Simulation summary

| crystal | system | theory | remark | result |
|---|---|---|---|---|
| initially bare rutile TiO2(110), after replacing 1.7 O per nm² by 2 F each | 1.15 nm² cell | rev-vdW-DF2//r2SCAN+rVV10 | a rebuilt layer, which a real surface needn't reach; sensitive to the slab's thickness | shift of the vacuum level from the unmodified surface (against the potential deep in the slab) 0.60 eV |
| gas-phase dissociative electron attachment e⁻ + Ti(NMe2)4 → Ti(NMe2)3 + NMe2⁻ | - | ωB97M-V//ωB97X-D3(BJ) | not checked against measurements | thermochemical threshold energy at 0 K 2.79 eV |
| Si-I | substitutional tellurium dopant next to a vacancy, net spin 1 μB at charge +1 and 2 μB at charge 0 | HSE | the spin is unsure; such values missed their lab check | relaxation energy (charge +1, from the geometry of charge 0) 0.20 eV; Huang Rhys factor (charge +1, from the geometry of charge 0) 15; effective phonon energy (charge +1, along the +1/0 configuration coordinate) 13 meV; relaxation energy (charge 0, from the geometry of charge +1) 0.26 eV; Huang Rhys factor (charge 0, from the geometry of charge +1) 19; effective phonon energy (charge 0, along the +1/0 configuration coordinate) 14 meV |
| amorphous InGaZnO4 quenched at 270 K/ps | O atom (bonded to 1 In and 2 Ga at 1.82 to 2.30 Å), defect-free, quenched sample 8 | r2SCAN with semicore states | such values missed their lab check; a learned potential made the glass | quadrupole coupling C_Q of ¹⁷O 5.51 MHz |